Simulation summary

rev-vdW-DF2//r²SCAN+rVV10 gives the etch step *ZnF2 + *O + HF(g) + H2O(g) → *ZnF2-F + *O-H + H2O(g) (HF splitting its H-F bond over ZnF2 and O, with H2O as the proton's relay) on fluorinated wurtzite ZnO(0001), with 5.6 bridging F per nm² (lateral cell area of 1.08 nm²) (remark: not checked against measurements; other bonds change too; the polar slab has an unscreened field; the product isn't quite the equation's) a ΔE$_{rxn}$ (separated reactants → separated products) of -0.57 eV, a reaction energy from the separated reactants to the adsorbed products, before desorption of -1.58 eV and a desorption energy (E$_{des}$) of the gas-phase product of 1.02 eV.